First-principles data

## amorphous SiO₂ with 4.1 OH/nm², Mo(C6H6)2 adsorbed on a full inhibitor layer of bis(dimethylamino)dimethylsilane (bound by SiMe2(NMe2)2 + H* → SiC4H12N* + C2H7N; 2.1 per nm²), less one molecule per cell,, A = 1.45 nm² per cell
r2SCAN+rVV10 results
remark: one patch of a glass that a learned potential made; the reference layer relaxed to a lower form; the slab has a lower form
d(H_ads–O_surf), shortest: 2.47 Å
precursor Mo height above the top non-hydrogen atom of the undisturbed layer: 0.1 Å
net Bader charge on the adsorbed molecule: 0.02 e